Calculated properties

rVV10 predicts that As₃Se₂ [R-3m, no. 166] has an electronic density of states near the Fermi level (within about 0.4 eV) of 0.491 states/eV per atom.
GGA-PBEsol predicts that a neutral Ga vacancy (site 2 of 2) in AgZn7Ga4 [P-3m1] (48-atom cell) has an electronic density of states near the Fermi level (within about 0.4 eV) of 0.312 states/eV per atom.
SG4 gives a neutral vacancy on the oxygen sublattice (site 2 of 2) in MoRh₂O₆ [P4₂/mnm, no. 136] (supercell size: 36 atoms) an electronic density of states near the Fermi level (within about 0.4 eV) of 0.351 states/eV per atom.
HISS gives a platinum dopant on a gold site in AuPdLa₂Mg₄ [Amm2, no. 38] (1 out of 4) an electronic density of states near the Fermi level (within about 0.4 eV) of 0.462 states/eV per atom.
r2SCAN+D3(BJ)-ATM predicts that TaHf₂SSe₅ [P3m1, no. 156] has an electronic density of states near the Fermi level (within about 0.4 eV) of 0.254 states/eV per atom.
HISS predicts that a selenium dopant on a phosphorus site in Rh₄SiP [R-3m, no. 166] (1 out of 4) has an electronic density of states near the Fermi level (within about 0.4 eV) of 0.304 states/eV per atom.
r2SCAN+D3(BJ) gives Hf₃GeCN [P-3m1, no. 164] an electronic density of states near the Fermi level (within about 0.4 eV) of 0.288 states/eV per atom.
LDA gives a neutral vacancy on the titanium sublattice (site 1 of 6) in Cr₂Ti₆C₃N₅ [P1, no. 1] (supercell size: 32 atoms) an electronic density of states near the Fermi level (within about 0.4 eV) of 0.427 states/eV per atom, a spin polarisation in the vicinity of the Fermi level of 23.39 %, a total magnetization of the cell of 7.076 μ_B and a highest spin magnetic moment among all atomic sites of 1.954 μ_B.
r²SCAN gives the neutral rhodium self-interstitial in RhLa₂Ge [Amm2, no. 38] (supercell size: 24 atoms) an electronic density of states near the Fermi level (within about 0.4 eV) of 0.688 states/eV per atom.
GGA-PBEsol gives a neutral In vacancy (11-fold site) in LaAgIn5 [P4/mmm] (28-atom cell) an electronic density of states near the Fermi level (within about 0.4 eV) of 0.461 states/eV per atom.
GGA-PBEsol predicts that Ba substituting for Rb in Rb2NiF5 [P4/mmm] (1 in 8) (remark: doubtful: the moment doesn't fit the electron count, so bands are partly filled on this k-mesh) has an electronic density of states near the Fermi level (within about 0.4 eV) of 0.297 states/eV per atom, a spin polarisation in the vicinity of the Fermi level of 47.67 %, a total magnetization of the cell of 1.512 μ_B and a highest spin magnetic moment among all atomic sites of 0.305 μ_B.
PBEsol+SOC predicts that Sb substituting for S (5-fold site) in NpS2 [P4/nmm] (12.5% Sb) has an electronic density of states near the Fermi level (within about 0.4 eV) of 1.744 states/eV per atom, a total magnetization of the cell of 10.75 μ_B, a highest spin magnetic moment among all atomic sites of 3.097 μ_B and a max. abs. orbital moment on a single atom of 3.256 μ_B.
HSE06 predicts that a molybdenum dopant on a niobium site in Nb₂TaC₂ [R-3m, no. 166] (1 out of 14) has an electronic density of states near the Fermi level (within about 0.4 eV) of 0.333 states/eV per atom.
r2SCAN-L gives Cu substituting for Ni in ScNi2Al3 [P63/mmc] (1 in 16) an electronic density of states near the Fermi level (within about 0.4 eV) of 0.426 states/eV per atom.
r²SCAN gives Nb [Im-3m] an electronic density of states near the Fermi level (within about 0.4 eV) of 1.401 states/eV per atom.
r²SCAN gives a carbon dopant on a nitrogen site in ordered Sc₁.₅Al₀.₅N [P6₃/mmc, no. 194] (1 out of 16) an electronic density of states near the Fermi level (within about 0.4 eV) of 0.329 states/eV per atom.